PBEsol gives cubic Nb2Co8Ni13B6 (Fm-3m) a volume of 9.6 Å³/atom.
r2SCAN+rVV10 predicts that Be3As2 (I41/acd) has a formation energy of -0.17 eV/atom.
r2SCAN+rVV10 gives Tl2HgI4 (P21/c) a formation energy of -0.53 eV/atom.
r2SCAN gives tetragonal Sc4ZrTl3 (I4/mcm) a formation energy of -0.34 eV/atom.